Simulation summary

Compound  Space group  Method  Remark  Result
Y7V8WO32  I-4, no. 82  r2SCANh  the magnetic order is undecided  magnetic moment per atom 0.06 μB per atom
BSe (boron monoselenide)  R-3m, no. 166  r2SCAN, without spin-orbit coupling, over all directions  -  electron band mass 0.37 m_0
Ti3SiO  Cmcm  r2SCAN+rVV10  -  D_calc 4.84 g/cm3; formation energy with respect to competing phases -14 meV atom⁻¹; cohesive energy per atom 6.12 eV per atom; total density of states (TDOS) at EF 0.38 per eV per atom
Na2Ba2Te2O9  P63/mmc, no. 194  r2SCAN meta-GGA  -  magnetic moment per atom 0.00 μB per atom
Rh7Sn3  C2/m, no. 12  r2SCAN meta-GGA  -  V/N 15.5 Å³/atom
K3NbS4  Pnma  r2SCAN+rVV10  -  V/N 28.6 Å³/atom
SbTe2F6  P-1, no. 2  r2SCAN+rVV10  -  D_calc 4.90 g/cm3; formation energy with respect to competing phases 54 meV atom⁻¹; cohesive energy per atom 3.47 eV per atom
Ba2Ru7O18  P-1, no. 2  HSE06 hybrid DFT  -  computed energy band gap 1.14 eV
Rb2USi4O12  P-1, no. 2  r2SCAN+rVV10  -  G 23 GPa; Young's modulus of elasticity 57 GPa
Ta7Nb8TlC16  P-1, no. 2  r2SCAN meta-GGA  -  bulk elastic modulus 301 GPa
Ga4SnO8  C2/m  an optimally tuned hybrid (PBE-based, with a spin-orbit correction)  -  min. direct gap minus Eg (optimally tuned hybrid DFT) 0.04 eV
Ag2ZnSiO4  Pc, no. 7  HSE06 hybrid DFT  -  computed minimum vertical gap between the valence and conduction bands 2.36 eV; computed band gap including spin-orbit coupling 2.19 eV